Simulation summary

DD-RSH-CAM predicts that a Mg atom occupying a Zr lattice site in O$_{2}$Zr (Pca2$_{1}$) has an ε(2+/+) − E$_{v}$ of 0.53 eV, an E$_{c}$ − ε(2+/+) of 5.92 eV, an ε(+/0) − E$_{v}$ of 1.75 eV, an E$_{c}$ − ε(+/0) of 4.69 eV, an ε(0/2-) − E$_{v}$ of 2.09 eV and an E$_{c}$ − ε(0/2-) of 4.35 eV.
r2SCAN with HSE06 band edges predicts that a Li atom occupying a Ca lattice site in As$_{4}$Ca$_{3}$Cu$_{2}$Zn$_{2}$ (P$\bar{3}$m1) (site 2c at 0 0 0.27) has an ε(0/-) − E$_{v}$ of 0.01 eV and an E$_{c}$ − ε(0/-) of 0.66 eV.
HSE06 hybrid DFT predicts that a F atom occupying a Te lattice site in TeZn (F$\bar{4}$3m) has an ε(+/-) − E$_{v}$ of 1.46 eV and an E$_{c}$ − ε(+/-) of 0.86 eV.
DD-RSH-CAM predicts that a F vacancy in Ba$_{2}$F$_{10}$Mg$_{3}$ (C2/m) (site 4i at 0.26 0 0.72) has an ε(+/0) − E$_{v}$ of 10.15 eV, an E$_{c}$ − ε(+/0) of 3.26 eV, an ε(0/-) − E$_{v}$ of 11.17 eV and an E$_{c}$ − ε(0/-) of 2.23 eV.
r2SCAN with HSE06 band edges gives a Sn atom occupying a Bi lattice site in Al$_{5}$Bi$_{3}$O$_{12}$ (Ia$\bar{3}$d) an ε(+/-) − E$_{v}$ of 2.33 eV and an E$_{c}$ − ε(+/-) of 2.04 eV.
HSE06 hybrid DFT predicts that a native H interstitial in CsH$_{5}$N$_{2}$ (Pnma) has an ε(+/-) − E$_{v}$ of 3.20 eV and an E$_{c}$ − ε(+/-) of 0.73 eV.
HSE06 hybrid DFT predicts that a Bi atom occupying a Pb lattice site in O$_{7}$PbTi$_{3}$ (P2$_{1}$/m) (remark: further charges may be stable) has an ε(+/0) − E$_{v}$ of 3.01 eV and an E$_{c}$ − ε(+/0) of 0.30 eV.
DD-RSH-CAM predicts that a S atom occupying an O lattice site in CaO$_{6}$P$_{2}$ (Cc) (site 4a at 0.32 0.4 0.37) has an ε(2+/0) − E$_{v}$ of 3.26 eV and an E$_{c}$ − ε(2+/0) of 7.24 eV.